Compound & System & Theory & Remark & Result \\
\hline
α-cristobalite SiO2(101) with 4.9 single silanols per nm² & Hf atom (in C12H29HfO4; bonded to 4 O, and to 2 O of the surface) of reacted Hf(OiPr)4 (turned into C12H29HfO4 (with H from the slab, on O)), coverage 0.61 per nm² & r2SCAN ΔSCF on r2SCAN+rVV10 geometries & not checked against measurements; other products may be lower; less sure for a transition metal in a compound & core-level Hf 4f7/2 binding-energy shift (relative to Hf bonded to 4 O in gaseous Hf(OiPr)4) 0.22 eV; initial-state part of the Hf 4f7/2 shift (relative to Hf bonded to 4 O in gaseous Hf(OiPr)4) 0.85 eV; final-state (screening) part of the Hf 4f7/2 shift (relative to Hf bonded to 4 O in gaseous Hf(OiPr)4) -0.63 eV \\
hydroxylated monoclinic HfO2(-111), with 2.3 terminal OH and 2.3 bridging OH per nm² & surface Hf atom (bonded to 6 O, and to N of the adsorbate; 1.5 Å below the adsorbate-free surface's top heavy atom) beside intact adsorbed HfCp(NMe2)3, coverage 0.76 per nm² & HSE06 ΔSCF on r2SCAN+rVV10 geometries & its lab check passed, but had no case like this; less sure for a transition metal in a compound & Hf 4f7/2 relative binding energy (substrate line set to zero) 0.15 eV \\